Within r2SCAN+rVV10, hexagonal Zn2RhNiBa4 (P-6m2, hexagonal) is found to have an avg. Bader vol. (Ba) of 46.3 Å3, an avg. Bader vol. (Ni) of 25.1 Å3, an avg. Bader vol. (Rh) of 30.0 Å3 and an avg. Bader vol. (Zn) of 22.1 Å3.
orthorhombic ScHgF5 (Immm, orthorhombic) was studied in r2SCAN+rVV10, where its theoretical direct band gap with SOC equals 4.08 eV.
LaPtO3 (C2/m) was studied in HSE, where its theoretical min. direct gap equals 2.47 eV, its theoretical E_gap with SO coupling equals 2.50 eV and its theoretical direct band gap with SOC equals 2.50 eV.
Within r2SCAN+rVV10, monoclinic TlKGe2Cl6 (C2/c, monoclinic) is found to have a volume per atom of 28.9 Å³ per atom.
Within r²SCAN, tetragonal GaIn4IrLa (P4/mmm, tetragonal) is found to have a Bader partial charge averaged over La sites of 1.27 e, a Bader partial charge averaged over Ir sites of -1.38 e, a Bader partial charge averaged over In sites of 0.17 e and a Bader partial charge averaged over Ga sites of -0.58 e.
Within r²SCAN, SrAg(SO4)2 (P-1) is found to have a volume per atom of 12.6 Å³ per atom.
hexagonal Zn4Mg5 (P63/mcm, hexagonal) was studied in r²SCAN, where its unscreened intraband plasma energy equals 6.81 eV, its lowest principal unscreened plasma frequency equals 6.68 eV, its lowest plasmon frequency equals 11.58 eV, its plasmonic figure of merit −ε′/ε″ at 633 nm equals 2.1, its solar absorptance at zero transmittance equals 12 % and its visible light transmittance of a 10 nm film equals 18 %.
Within r2SCAN+U+rVV10, monoclinic C2H12F4N2O2V (P21, monoclinic) is found to have a nearest-neighbour H–O distance of 0.98 Å, a nearest-neighbour N–H distance of 1.03 Å, a nearest-neighbour H–C distance of 1.09 Å, a nearest-neighbour V–O distance of 1.63 Å and a nearest-neighbour H–F distance of 1.64 Å.
tetragonal Ga3InPt4Ba2 (P-4m2, tetragonal) was studied in r²SCAN, where its bulk elastic modulus equals 91 GPa.
hexagonal NiFrCl3 (P63/mmc, hexagonal) was studied in r2SCAN+U+rVV10, where its conduction-band effective mass parallel to the ab plane equals 12 m0 and its m_e* along c equals 19 m0.
orthorhombic Ag5Sb (Amm2, orthorhombic) was studied in r²SCAN, where its Fermi-level density of states equals 0.28 per eV per atom.
Within r²SCAN, tetragonal In2AgTi (P4/mmm, tetragonal) is found to have an unscreened intraband plasma energy of 3.23 eV, a lowest principal unscreened plasma frequency of 3.16 eV, a lowest plasmon frequency of 12.64 eV, a solar absorptance at zero transmittance of 45 %, a visible light transmittance of a 10 nm film of 18 % and a spectral width of the hyperbolic regime of 0.00 eV.